{"formula": "NbIr2Al", "sg": "P4/mmm, No. 123", "xc": "PET-OMAD-S (machine-learned potential)", "remark": "without LO-TO splitting", "top zone-centre optical mode [cm^-1]": 359}
{"formula": "CrB-type niobium monoboride", "case": "[010] axis strained uniaxially by -1%", "xc": "PBEsol", "remark": "without LO-TO splitting", "top zone-centre optical mode [cm^-1]": 614}
{"formula": "CaF2-type cobalt disilicide", "xc": "PBE", "remark": "without LO-TO splitting", "top zone-centre optical mode [cm^-1]": 330}
{"formula": "cuprite (dicopper oxide)", "case": "[001] axis strained by +1.5%, remaining dimensions unchanged", "xc": "rigid-ion Morse (force field)", "remark": "without LO-TO splitting", "top zone-centre optical mode [cm^-1]": 680, "expt.": "unstrained Cu2O (Pn-3m): highest zone-centre phonon = 79 meV (Γ4- (Γ15-) mode)"}